With GGA-PBEsol, we obtain for trigonal ZnMg<sub>2</sub>O<sub>3</sub> (space group P-3m1, no. 164) a cell length a of 2.997 Å, a c lattice constant of 7.308 Å, a calculated density of 4.733 g cm⁻³, an avg. NN distance r<sub>NN</sub> of 2.106 Å, a shortest O nearest-neighbour distance of 2.096 Å and a longest O bond length in the first coordination shell of 2.138 Å.

Calculations on an isolated sheet of VWTe<sub>4</sub> with r2SCAN meta-GGA yield a density of electronic states g(E) within roughly 0.2 eV on either side of the Fermi level of 0.419 states/eV per atom.

Calculations on Ni (uniaxial [001] strain of +1.6%) with SCAN yield a computed E<sub>g</sub> of 0.00 eV. In the lab, unstrained Ni (Fm-3m) shows a band gap of 0 eV (a metal, no gap).

Calculations on monoclinic Sn<sub>2</sub>Fe<sub>5</sub>HfGe<sub>2</sub> (space group Cm, no. 8) with GGA-PBE yield a cell length a of 9.118 Å, a lattice parameter b of 5.377 Å, a c lattice constant of 7.170 Å, a calculated density of 8.574 g cm⁻³, an avg. NN distance r<sub>NN</sub> of 2.555 Å and an interaxial angle β in the conventional cell of 112.2 degrees.

With PBE0, we obtain for trigonal Mo<sub>2</sub>SSe<sub>3</sub> (space group P-3m1, no. 164) (P-3m1 ordering, 5% unlike pairs) (remark: doubtful: it includes the strain energy of another functional's geometry) an energy relative to the P-6m2 ordering of -1.732 meV atom⁻¹.

With r2SCAN meta-GGA, we obtain for MgVPBr (space group P4/mmm) (remark: doubtful: it includes the strain energy of another functional's geometry) an E<sub>form</sub> of -0.62 eV atom⁻¹.

With GGA-PBE, we obtain for BaSrTiZrO6 (space group Pmmm) a CBM effective mass of 0.58 mₑ.

With rev-vdW-DF2, we obtain for rhombohedral PtSnZrSe<sub>6</sub> (space group R3, no. 146) an E<sub>form</sub> of -0.62 eV atom⁻¹.

With PBE0, we obtain for rhombohedral KIF<sub>2</sub> (space group R-3m, no. 166) a computed E<sub>g</sub> (direct) of 4.910 eV.

Calculations on 1T-CrSe<sub>2</sub> with DFT-LDA yield a density of electronic states g(E) within roughly 0.2 eV on either side of the Fermi level of 0.599 states/eV per atom, an average band velocity magnitude at E<sub>F</sub> of 3.534 10⁵ m/s, a DOS spin polarization near E<sub>F</sub> of 70.83 % and a largest local magnetic moment (spin contribution) of 2.168 μ_B.

With GGA-PBEsol, we obtain for an isolated sheet of ZrHfSe<sub>4</sub> (in-plane uniaxial ε = -2.4%, ⊥ shortest lattice translation) an E<sub>strain</sub> of 5.166 meV atom⁻¹ and a 2D uniaxial stress σ (positive in tension) of -1.662 N/m.

Calculations on hexagonal LiRbS (space group P6<sub>3</sub>/mmc, no. 194) (with the lattice vectors of KLiS) with r2SCAN meta-GGA yield a single-crystal elastic constant C33 of 59.05 GPa, a single-crystal elastic constant C44 of 29.62 GPa, a Poisson's ratio (Voigt–Reuss–Hill average) of 0.259, a polycrystalline P-wave velocity of 4.982 km s⁻¹, an isotropic aggregate V<sub>S</sub> of 2.842 km s⁻¹ and a Debye temperature from elastic wave velocities of 332.0 K.

Calculations on monoclinic Mo<sub>4</sub>S<sub>4</sub>SeTe<sub>3</sub> (space group Cm, no. 8) (+1.6% biaxial strain in (100), no Poisson relaxation) with PBE+D3(BJ) yield an E<sub>strain</sub> of 6.686 meV atom⁻¹ and a mean in-plane stress (negative in compression) of 3.376 GPa.

Calculations on antiperovskite Co<sub>4</sub>N (under +2.25% shear between [001] and [110]) with MACE-MPA-0 (machine-learned potential) yield an E<sub>strain</sub> of 1.533 meV atom⁻¹ and a shear stress τ of 2.174 GPa.

With revPBE, we obtain for tetragonal Cu<sub>2</sub>Zn (space group I4/mmm, no. 139) (under biaxial strain of +2% in the (001) plane) a computed E<sub>g</sub> of 0.00 eV.

With HSE06 hybrid DFT, we obtain for hexagonal InGaO<sub>3</sub> (space group P6<sub>3</sub>/mmc, no. 194) (with the lattice vectors of ScInO<sub>3</sub>) a computed E<sub>g</sub> of 2.18 eV. As measured, unstrained InGaO3 (β-Ga2O3 type, C2/m) has a band gap of 3.3 eV (approximate).